Simulation summary

Calculations on Mg6ZnAl (No. 200) with HSE06 (remark: without LO-TO splitting) yield a maximum zone-center phonon frequency (no LO-TO splitting) of 383 cm⁻¹.
Calculations on KIBr2 (P63/mmc) with r2SCAN yield an effective mass of electrons of 0.72 m_0.
With SCAN, we obtain for Na2SrPbI6 (No. 146) an effective mass of electrons of 1.41 m_0.
With HSE06, we obtain for B1 barium monoxide (biaxially strained by +1% in the (110) plane, cell otherwise fixed) a calculated energy gap of 3.39 eV. Measurements on unstrained BaO (NaCl structure, Fm-3m) find a band gap of 3.98 eV (2 K, direct, at X).
With PBEsol, we obtain for NaSrP (No. 216) an average volume per atom of 28.3 Å³ per atom.
With HSE06, we obtain for Sc3Ga2Al2N7 (R-3m) a ρ of 5.131 g/cm^3, an average nearest-neighbor distance of 2.132 Å, a length of lattice vector a of 3.034 Å, a cell parameter along the c axis of 51.93 Å and an average Ga-site bond length (6 nearest neighbors) of 2.132 Å.
With r2SCAN, we obtain for ScSbSe (No. 139) (constrained to the ScAsSe lattice) (remark: doubtful: the k-mesh, or the interpolation on it, may be too coarse) a N(E) within ~0.2 eV of EF of 0.085 states/eV per atom.
Calculations on ScInW2O8 (No. 164) (external pressure of 8 GPa) with r2SCAN yield a static dielectric constant κ of 11.1.
With r2SCAN, we obtain for CuAl5 (No. 12) an average volume per atom of 15.1 Å³ per atom.
With optB88-vdW, we obtain for La2Ru2GeSi (No. 99) a N(E) within ~0.2 eV of EF of 0.780 states/eV per atom.
Calculations on GaAl2As3 (No. 20) with evGW0@r2SCAN yield a calculated energy gap of 1.89 eV.
With SevenNet-l3i5 (machine-learned potential), we obtain for AgIn4AlSe8 (No. 111) (remark: without LO-TO splitting) a maximum zone-center phonon frequency (no LO-TO splitting) of 343 cm⁻¹.
Calculations on ZrWMo2Si8 (No. 123) with PBEsol yield a resistivity ρ at 300 K of 23.9 μΩ-cm.
Calculations on LiSnAs (R-3m) with SevenNet-0 (machine-learned potential) yield an average volume per atom of 23.3 Å³ per atom.
Calculations on HfSnO4 (No. 47) with LDA yield an average volume per atom of 12.1 Å³ per atom.
With HSE06, we obtain for La2PtPdP2 (No. 187) (remark: doubtful: it includes the strain energy of another functional's geometry) a formation enthalpy of -1.56 eV atom⁻¹.
With r2SCAN, we obtain for TiSi2C3 (No. 186) (+1% uniaxial deformation along [0001]) an average volume per atom of 11.3 Å³ per atom.
Calculations on In4SbBi3 (No. 215) with AM05 (remark: without LO-TO splitting) yield a maximum zone-center phonon frequency (no LO-TO splitting) of 159 cm⁻¹.
Calculations on ZrNi6Al (No. 123) with HSE06 yield a calculated energy gap of 0.00 eV.
Calculations on LiBaZnF6 (No. 149) with revTPSS (remark: doubtful: it includes the strain energy of another functional's geometry) yield a formation enthalpy of -2.67 eV atom⁻¹.
Calculations on Ca6Al2C (No. 12) with MACE-MPA-0 (machine-learned potential) yield an average volume per atom of 29.1 Å³ per atom.
With r2SCAN, we obtain for ordered YP0.25Sb0.75 (No. 65) a N(E) within ~0.2 eV of EF of 0.106 states/eV per atom, a G_Hill of 43.82 GPa, a Young's modulus (Voigt–Reuss–Hill average) of 108.4 GPa, a ν_VRH of 0.237, a speed of sound (longitudinal, polycrystalline) of 4.786 km s⁻¹ and a transverse elastic wave velocity in the polycrystal of 2.809 km s⁻¹.
Calculations on In2Ga2PSbAsN (No. 6) with r2SCAN+SOC yield an average volume per atom of 22.7 Å³ per atom.
With PET-OMat-S (machine-learned potential), we obtain for TiTa2Ir (No. 131) an average volume per atom of 16.8 Å³ per atom.
Calculations on La4CuIn3 (No. 25) (-1% uniaxial deformation along [010]) with PET-OMat-S (machine-learned potential) yield an average volume per atom of 31.0 Å³ per atom.
With PBEsol, we obtain for beta-MoGe2 (I4/mmm) (remark: without LO-TO splitting) a maximum zone-center phonon frequency (no LO-TO splitting) of 265 cm⁻¹.
With SevenNet-0 (machine-learned potential), we obtain for CeAg2Ga (No. 225) a bulk modulus B0 of 77 GPa.
Calculations on Sr2PtZn (No. 38) with HSE06 yield a bulk modulus B0 of 33 GPa.
Calculations on La3Al2 (No. 71) with PET-OMat-S (machine-learned potential) yield a lowest optical phonon frequency at Γ (imaginary shown as negative) of 45.26 cm⁻¹.
Calculations on VFeSb (F-43m) with GW (G0W0 from PBEsol) yield a calculated energy gap of 0.50 eV.
With PET-MAD-S 1.6 (machine-learned potential), we obtain for Zr3N2 (No. 166) (+1.2% uniaxial deformation along [1-100]) an elastic strain energy of 1.608 meV atom⁻¹ and a uniaxial stress (+ tensile, − compressive) of 2.879 GPa.
Calculations on Heusler Ru2MnGa (Fm-3m) with LDA (remark: not the ground state) yield a N(E) within ~0.2 eV of EF of 0.351 states/eV per atom, a mean carrier speed at the Fermi energy of 3.336 10⁵ m/s, an electron spin polarization in an energy window around EF of 59.63 % and a maximum spin magnetic moment on a single atom of 2.390 μB.